DFT (PBEsol) predicts that the (010) facet of ordered In<sub>0.4</sub>Al<sub>0.6</sub>P<sub>0.6</sub>As<sub>0.4</sub> (space group Cm, monoclinic) (6.1 Å film) has an IP of 5.40 eV.
r2SCAN meta-GGA predicts that the (001) facet of Ti<sub>4</sub>O<sub>5</sub> (space group I4/m, tetragonal) (6.2 Å film) has a DOS within ~0.2 eV of E<sub>F</sub> of 0.547 states/eV per atom.